Simulation summary

Calculations on Mo2TiTe4 [C2/m, monoclinic] with r2SCAN+rVV10 yield a highest magnetic moment on any atom of 1.25 μB, a μ_0M_s of 0.00 T, a modulus of the electron spin polarization P(EF) of 0.00 % and an E(lowest non-FM order) − E(FM) of -38 meV per magnetic atom.